When N2NbSc (P6_3/mmc, #194) is calculated with PBEsol+DMFT, the largest lasting moment of a d shell in the paramagnet is 0.035 μB and the largest instantaneous moment of a d shell is 1.573 μB.

When AgCoRh (Pmm2, #25) is calculated with PBEsol+DMFT, the largest lasting moment of a d shell in the paramagnet is 1.210 μB, the largest instantaneous moment of a d shell is 1.766 μB and the mass enhancement of the quasiparticles is 2.447.

When C15 Co2Nb is calculated with PBEsol+DMFT, the largest lasting moment of a d shell in the paramagnet is 0.249 μB, the largest instantaneous moment of a d shell is 1.754 μB and the mass enhancement of the quasiparticles is 1.396.

We ran PBEsol+DMFT on GeMnNd (P4/nmm, #129) (remark: not the ground state) and found that its largest lasting moment of a d shell in the paramagnet is 2.381 μB and its largest instantaneous moment of a d shell is 2.909 μB.

We ran PBEsol+DMFT on Au5Cr (Cmmm, #65) and found that its largest lasting moment of a d shell in the paramagnet is 4.484 μB and its largest instantaneous moment of a d shell is 4.545 μB.

When MnO2SSeSr2Zn (P3m1, #156) (2 + 2 superlattice) is calculated with PBEsol+DMFT, the largest lasting moment of a d shell in the paramagnet is 4.783 μB and the largest instantaneous moment of a d shell is 4.806 μB.

When CoNi (P4/nmm, #129) (4 + 4 superlattice) is calculated with PBEsol+DMFT, the largest lasting moment of a d shell in the paramagnet is 0.809 μB, the largest instantaneous moment of a d shell is 1.620 μB and the mass enhancement of the quasiparticles is 2.161.

When Ni3Si (Pm-3m) is calculated with PBEsol+DMFT, the largest lasting moment of a d shell in the paramagnet is 0.066 μB, the largest instantaneous moment of a d shell is 1.002 μB and the mass enhancement of the quasiparticles is 1.478.